Simulation summary

LAK on r2SCAN geometries run on amorphous In-Ga-Zn oxide (In:Ga:Zn = 1:1:2), O atom (bonded to 1 In, 1 Ga and 2 Zn; 3.13 Å from the defect) at an O vacancy holding one H (charge +1; as H on metal; the missing O was bonded to 2 In and 2 Zn; nearest metals Zn at 1.7 Å, In at 2.2 Å, In at 2.5 Å, Zn at 2.7 Å and Ga at 3.2 Å) (remark: such values missed their lab check; a learned potential made the glass) finished: C_Q (e²qQ/h) of ¹⁷O = 1.60 MHz
DFT-r2SCAN run on amorphous GaZnO_x (Ga/Zn = 2/1), O atom (bonded to 2 Ga and 1 Zn; 3.64 Å from the defect) at an O vacancy holding one H (charge +1; as H on metal; the missing O was bonded to 2 Ga and 1 Zn; nearest metals Ga at 1.7 Å, Zn at 1.8 Å, Ga at 3.0 Å, Zn at 3.3 Å and Ga at 3.5 Å) (remark: such values missed their lab check; a learned potential made the glass) finished: C_Q (e²qQ/h) of ¹⁷O = 5.54 MHz, EFG asymmetry parameter η = 0.66
HSE06 on r2SCAN geometries run on amorphous InZnO_x (In/Zn = 2/1), O atom (bonded to 3 In and 1 Zn; 2.77 Å from the defect) at an O vacancy holding one H (charge -1; as H on metal; the missing O was bonded to 2 In and 2 Zn; nearest metals Zn at 2.1 Å, Zn at 2.2 Å, In at 2.5 Å, In at 2.5 Å and In at 3.2 Å) (remark: such values missed their lab check; a learned potential made the glass; the structure isn't a minimum in HSE06; it may ionize in a larger cell; metals trap two of the electrons, and in HSE06 such forms are almost never as stable as charge +1; includes a lasting rearrangement of the glass) finished: C_Q (e²qQ/h) of ¹⁷O = 2.39 MHz
HSE06 on r2SCAN geometries run on amorphous InGaZnO4 (cooled at 3 K/ps), O atom (bonded to 2 Ga and 1 Zn; 3.64 Å from the defect) at an O vacancy holding one H (charge +1; as H on metal; the missing O was bonded to 1 In, 1 Ga and 1 Zn; nearest metals Zn at 1.8 Å, In at 2.0 Å, Ga at 2.5 Å, Ga at 3.3 Å and In at 3.7 Å) (remark: such values missed their lab check; a learned potential made the glass) finished: C_Q (e²qQ/h) of ¹⁷O = 5.28 MHz
HSE06 on r2SCAN geometries run on In-Ga-Zn oxide (amorphous, 2:3:1 metal atomic ratio), O atom (bonded to 1 In and 2 Ga; 3.37 Å from the defect) at an O vacancy holding one H (charge +1; as H on metal; the missing O was bonded to 1 In and 2 Ga; nearest metals Ga at 1.8 Å, In at 2.2 Å, Ga at 2.5 Å, Ga at 3.4 Å and Ga at 3.8 Å) (remark: such values missed their lab check; a learned potential made the glass) finished: C_Q (e²qQ/h) of ¹⁷O = 6.20 MHz
DFT-r2SCAN run on In-Ga-Zn oxide (amorphous, 3:1:1 metal atomic ratio), O atom (bonded to 2 In and 2 Zn; 3.17 Å from the defect) at interstitial H (charge +1; as a hydroxyl; nearest metals In at 2.4 Å, Zn at 2.5 Å, Zn at 2.6 Å, In at 2.6 Å and In at 2.6 Å) (remark: such values missed their lab check; a learned potential made the glass) finished: C_Q (e²qQ/h) of ¹⁷O = 3.14 MHz, EFG asymmetry parameter η = 0.06
r2SCAN with semicore states run on In-Ga-Zn oxide (amorphous, 10:1:1 metal atomic ratio), O atom (bonded to 3 In and 1 Zn at 1.96 to 2.18 Å), defect-free, melt-quenched sample 6 (remark: such values missed their lab check; a learned potential made the glass) finished: C_Q (e²qQ/h) of ¹⁷O = -2.73 MHz
LAK on r2SCAN geometries run on amorphous InGaO_x (In/Ga = 1/1), O atom (bonded to 1 In and 3 Ga; to 1 In and 2 Ga without the defect; 2.63 Å from the defect) at interstitial H (charge -1; as H on metal; nearest metals Ga at 1.7 Å, Ga at 2.0 Å, In at 3.1 Å, In at 3.1 Å and In at 3.3 Å) (remark: such values missed their lab check; a learned potential made the glass; usually not the lowest form at this charge) finished: C_Q (e²qQ/h) of ¹⁷O = 1.94 MHz
HSE06 on r2SCAN geometries run on amorphous InGaO_x (In/Ga = 2/1), O atom (bonded to 2 In and 1 Ga; to 3 In and 1 Ga without the defect; 3.26 Å from the defect) at an O vacancy holding one H (charge -1; as H on metal; the missing O was bonded to 4 In; nearest metals In at 2.0 Å, In at 2.2 Å, In at 2.4 Å, In at 2.6 Å and Ga at 3.4 Å) (remark: such values missed their lab check; a learned potential made the glass; it may ionize in a larger cell; metals trap two of the electrons, and in HSE06 such forms are almost never as stable as charge +1; includes a lasting rearrangement of the glass) finished: C_Q (e²qQ/h) of ¹⁷O = 5.29 MHz
LAK on r2SCAN geometries run on amorphous In-Ga oxide (In:Ga = 1:5), O atom (bonded to 2 In and 1 Ga at 1.98 to 2.12 Å), defect-free, quenched sample 7 (remark: such values missed their lab check; a learned potential made the glass) finished: C_Q (e²qQ/h) of ¹⁷O = 3.88 MHz
DFT-r2SCAN run on amorphous GaZnO_x (Ga/Zn = 1/2), O atom (bonded to 1 Ga and 3 Zn; 2.85 Å from the defect) at an O vacancy holding one H (charge +1; as H on metal; the missing O was bonded to 1 Ga and 3 Zn; nearest metals Ga at 1.8 Å, Zn at 2.0 Å, Zn at 2.3 Å, Zn at 3.1 Å and Ga at 3.4 Å) (remark: such values missed their lab check; a learned potential made the glass; includes a lasting rearrangement of the glass; the sign means little, as η is near 1) finished: C_Q (e²qQ/h) of ¹⁷O = -3.06 MHz, EFG asymmetry parameter η = 0.97
LAK on r2SCAN geometries run on amorphous In-Ga-Zn oxide (In:Ga:Zn = 5:1:6), O atom (bonded to 2 In and 2 Zn; to 2 In and 1 Zn without the defect; 2.79 Å from the defect) at an O vacancy (charge 0; the missing O was bonded to 2 In and 2 Zn; nearest metals In at 1.7 Å, Zn at 1.7 Å, In at 2.4 Å, Zn at 2.7 Å and Zn at 3.1 Å) (remark: such values missed their lab check; a learned potential made the glass) finished: C_Q (e²qQ/h) of ¹⁷O = 4.00 MHz